{"compound": "C18H8N4O2", "space_group": "C2/m", "system": "ε_[100] = -1%, uniaxial", "method": "HSE06+D3(BJ)", "remark": "doubtful", "average electron effective mass [mₑ]": 1.40}
{"compound": "TiMn2Al", "space_group": "P4/mmm", "method": "GGA-PBEsol", "net spin moment [μB per atom]": 0.7}